DFT results

Calculations on the monoclinic GaIn₂Sb₂As (010) surface (Cm, no. 8) (d_slab = 6.7 Å) with HSE06+D3(BJ) yield a computed bandgap energy of 0.89 eV.
Calculations on a two-dimensional crystal of monoclinic BeSnS₂ (Cm, no. 8) (layer number N = 1) with PBE+D3(BJ) yield an average nearest-neighbour interatomic distance of 2.219 angstrom, a thickness between the outermost atoms of 2.899 angstrom, a lattice parameter a of 3.574 angstrom and a b lattice parameter of 9.676 angstrom.
With DFT (PBEsol), we obtain for orthorhombic NiPtSi₂ (Pmn2₁, no. 31) a density of electronic states g(E) within roughly 0.2 eV on either side of the Fermi level of 0.269 states/eV per atom.
With r2SCAN+rVV10, we obtain for Sb substituting for Mo (next to 6 Te) in Mo4SSe3Te4 (P3m1) (1 in 16) (remark: doubtful: the result may have an error that comes from the set-up or the analysis) an avg. dopant–NN distance (6 neighbors) of 2.940 angstrom.
Calculations on Ta substituting for Zr in Zr2TiSe6 (C2/m) (1 in 6) with vdW-DF-cx yield a density of electronic states g(E) within roughly 0.4 eV on either side of the Fermi level of 0.345 states/eV per atom.
Calculations on a neutral Ge-on-Te antisite (site 3 of 3) in PbGe3Te4 (Cm) (24-atom cell, from the pure elements) with SCAN (remark: doubtful: it includes the strain energy of another functional's geometry) yield a defect formation enthalpy ΔH_f of 1.54 eV.
With DFT (PBEsol), we obtain for the (100) surface of HfTiO4 (C2/m) (5.0 Å film) an electron affinity (EA) of 3.25 eV.
Calculations on a neutral O interstitial in SrAu2O4 (I41/a) (28-atom cell, from the pure elements) with SevenNet-0 (machine-learned potential) yield a defect formation enthalpy ΔH_f of 1.25 eV.